{"formula": "4H-SiC", "sg": "P63mc", "case": "C on Si's site next to Cl on C's site, in its lowest form at each charge", "xc": "r2SCAN", "remark": "not checked against measurements", "minimum eigenvalue of the elastic dipole tensor P(q = +3), electron chemical potential at the VBM (positive for a defect that expands the host) [eV]": -10.1, "elastic dipole tensor, middle principal component, q = +3, EF at VBM, positive if the defect expands the lattice [eV]": 4.0, "highest principal component of the elastic dipole tensor, P_max (charge state +3, Fermi level at the valence band maximum, positive for expansion of the host) [eV]": 16.3}
{"formula": "baddeleyite-type hafnia", "case": "S–Cu defect pair (S_{O}–Cu_{i}), most stable geometry for each charge state", "xc": "r2SCAN", "remark": "not checked against measurements", "minimum eigenvalue of the elastic dipole tensor P(q = -1), electron chemical potential at the VBM (positive for a defect that expands the host) [eV]": 15.7, "elastic dipole tensor, middle principal component, q = -1, EF at VBM, positive if the defect expands the lattice [eV]": 24.7, "highest principal component of the elastic dipole tensor, P_max (charge state -1, Fermi level at the valence band maximum, positive for expansion of the host) [eV]": 33.8}
{"formula": "α-quartz SiO2", "sg": "P3221", "case": "N on O's site next to Zr on Si's site, in its lowest form at each charge", "xc": "r2SCAN", "remark": "depends on the cell's size; not checked against measurements", "minimum eigenvalue of the elastic dipole tensor P(q = +1), electron chemical potential at the VBM (positive for a defect that expands the host) [eV]": -15.1, "elastic dipole tensor, middle principal component, q = +1, EF at VBM, positive if the defect expands the lattice [eV]": 6.3, "highest principal component of the elastic dipole tensor, P_max (charge state +1, Fermi level at the valence band maximum, positive for expansion of the host) [eV]": 16.1}